Computed values

Within HISS+SOC, the monoclinic Pb4S3Se(010) surface in P21/m (film thickness 6.3 Å) is found to have an electron affinity χ of 3.96 eV.
Within HSE, a (11-20)-oriented film of Rb3HCl2 (≈9-Å-thick layer, film plane {110} in the underlying cubic frame) is found to have an electron affinity χ of 0.84 eV.
Within GGA-PBEsol, the orthorhombic Al2PAs(100) surface in Pmn21 (film thickness 5.9 Å) is found to have an electron affinity χ of 4.54 eV.
the rhombohedral ScKSe2(11-20) surface in R3m (film thickness 9.8 Å) was studied in GGA-PBEsol, where its electron affinity χ equals 2.95 eV.
The (11-20) surface of Ba2PI in R-3m (9.4 Å film) was studied in HSE, where its electron affinity χ equals 1.53 eV.
Within SCAN+rVV10, the monoclinic CdAuKS2(010) surface in P2/c (film thickness 21.4 Å) is found to have an electron affinity χ of 2.71 eV.
the cubic IrRaNaH6(110) surface in F-43m (film thickness 5.6 Å) was studied in HSE, where its electron affinity χ equals 1.06 eV.
the monoclinic VLuO4(001) surface in P2/c (film thickness 10.1 Å) was studied in r²SCAN, where its electron affinity χ equals 4.99 eV.